First-principles data

1. Co2Pt3Ni(0001) surface [P-3m1, no. 164], t_film = 19.3 Å: DFT (PBEsol) magnetization M 0.90 μ_B/atom
2. Ti6Al2C(111) surface [Fm-3m, no. 225], t_film = 4.7 Å: HSE06 hybrid DFT magnetization M 0.90 μ_B/atom